DD-RSH-CAM run on chalcopyrite cadmium tin phosphide in I-42d finished: calculated widest DOS gap near the Fermi level EF = 1.084 eV, calculated HOMO-LUMO energy gap ΔEHL = 1.084 eV; vs experimental value: band gap = 1.17 eV (chalcopyrite)
r²SCAN run on HfTiGe2O8 in Cm, nitrogen dopant on an oxygen site (site 4 of 8), 1-in-24 replacement finished: calculated widest DOS gap near the Fermi level EF = 1.983 eV, calculated HOMO-LUMO energy gap ΔEHL = 1.983 eV
rVV10 run on SbSeCl in P6_3mc finished: calculated widest DOS gap near the Fermi level EF = 0.765 eV, calculated HOMO-LUMO energy gap ΔEHL = 0.765 eV
HSE run on H6AlO4Br in C2/c finished: calculated widest DOS gap near the Fermi level EF = 6.136 eV, calculated HOMO-LUMO energy gap ΔEHL = 6.136 eV
DD-r2SCANH run on BSF in P2_1/m, neutral sulfur interstitial, simulation box of 24 atoms finished: calculated widest DOS gap near the Fermi level EF = 5.357 eV, calculated HOMO-LUMO energy gap ΔEHL = 5.357 eV
HISS run on BaSrMg2Bi4 in I4mm, arsenic dopant on a bismuth site (site 2 of 3), 1-in-20 replacement (remark: doubtful: the k-points may have missed a band edge, or a crossing of bands) finished: calculated widest DOS gap near the Fermi level EF = 0.219 eV, calculated HOMO-LUMO energy gap ΔEHL = 0.219 eV
GW (G0W0@r2SCAN) run on johachidolite (CaAlB3O7) finished: calculated widest DOS gap near the Fermi level EF = 8.170 eV, calculated HOMO-LUMO energy gap ΔEHL = 8.170 eV
r2SCAN+rVV10 run on Ga7AlN8 in P3m1 finished: calculated widest DOS gap near the Fermi level EF = 2.526 eV, calculated HOMO-LUMO energy gap ΔEHL = 2.526 eV
HSE run on Ba3Sc2WO9 in P-3m1, neutral hydrogen at an interstitial site, simulation box of 30 atoms (remark: doubtful: the k-mesh, or the interpolation on it, may be too coarse) finished: calculated widest DOS gap near the Fermi level EF = 3.655 eV
HSE run on KLaTi2O6 in Amm2, sulfur dopant on an oxygen site (site 3 of 3), 1-in-24 replacement finished: calculated widest DOS gap near the Fermi level EF = 3.435 eV, calculated HOMO-LUMO energy gap ΔEHL = 3.435 eV
DD-RSH-CAM run on ZnAu2F8 in P21/c, Cd substituting for Zn, 1 in 4 finished: calculated widest DOS gap near the Fermi level EF = 7.756 eV, calculated HOMO-LUMO energy gap ΔEHL = 7.756 eV
SOGGA11 run on stannite-type copper zinc germanium sulfide, arsenic dopant on a germanium site, 1-in-5 replacement finished: calculated widest DOS gap near the Fermi level EF = 0.444 eV, calculated HOMO-LUMO energy gap ΔEHL = 0.000 eV; vs experimental value: undoped Cu2ZnGeS4 (stannite, I-42m): band gap = 2.25 eV (300 K, direct)
GGA-PBEsol run on Zr3HfO8 in Pmm2, neutral vacant oxygen site (site 2 of 6), simulation box of 24 atoms finished: calculated widest DOS gap near the Fermi level EF = 2.672 eV, calculated HOMO-LUMO energy gap ΔEHL = 0.821 eV
HSE run on In2GaPAs2 in P3m1, aluminum dopant on an indium site (site 3 of 4), 1-in-12 replacement finished: calculated widest DOS gap near the Fermi level EF = 0.541 eV, calculated HOMO-LUMO energy gap ΔEHL = 0.541 eV
MS0 run on orthorhombic copper zinc silicon sulfide finished: calculated widest DOS gap near the Fermi level EF = 1.798 eV, calculated HOMO-LUMO energy gap ΔEHL = 1.798 eV; vs experimental value: band gap = 3.04 eV (orthorhombic, wurtzite-derived)
r2SCAN+D4 run on Ga7AlTeSe7 in P3m1, neutral vacant selenium site (site 6 of 7), simulation box of 48 atoms finished: calculated widest DOS gap near the Fermi level EF = 0.519 eV, calculated HOMO-LUMO energy gap ΔEHL = 0.519 eV
GGA-PBEsol run on CdZn3S3Se in P3m1, neutral antisite zinc on the cadmium sublattice (next to 1 S and 3 Se), simulation box of 48 atoms finished: calculated widest DOS gap near the Fermi level EF = 0.868 eV, calculated HOMO-LUMO energy gap ΔEHL = 0.868 eV
GW (G0W0@r2SCAN) run on CaYO2Cl in C2/m, iodine dopant on a chlorine site, 1-in-6 replacement finished: calculated widest DOS gap near the Fermi level EF = 5.752 eV, calculated HOMO-LUMO energy gap ΔEHL = 5.752 eV
HSE run on Nb3Sb2Te5 in I-43m, lead dopant on an antimony site, 1-in-8 replacement finished: calculated widest DOS gap near the Fermi level EF = 0.753 eV, calculated HOMO-LUMO energy gap ΔEHL = 0.111 eV, net magnetic moment of the simulation cell (spin only) = 1 μ_B, maximum local spin moment = 0.213 μ_B
r²SCAN run on Ca4LuB3O10 in Cm finished: calculated widest DOS gap near the Fermi level EF = 5.128 eV, calculated HOMO-LUMO energy gap ΔEHL = 5.128 eV
DD-r2SCANH run on zinc aluminate spinel finished: calculated widest DOS gap near the Fermi level EF = 7.749 eV, calculated HOMO-LUMO energy gap ΔEHL = 7.749 eV
GGA-PBEsol run on Li4OsH6 in R-3c, neutral antisite osmium on the lithium sublattice (6-fold site), simulation box of 44 atoms finished: calculated widest DOS gap near the Fermi level EF = 1.117 eV, calculated HOMO-LUMO energy gap ΔEHL = 0.000 eV
r2SCAN+D4 run on Ga3AlSe2S2 in P3m1, neutral Ga-on-Al antisite, 32-atom cell finished: calculated widest DOS gap near the Fermi level EF = 1.553 eV, calculated HOMO-LUMO energy gap ΔEHL = 1.553 eV
HSE run on Ba4P2S in I4_1/amd, antimony dopant on a phosphorus site, 1-in-8 replacement finished: calculated widest DOS gap near the Fermi level EF = 1.542 eV, calculated HOMO-LUMO energy gap ΔEHL = 1.542 eV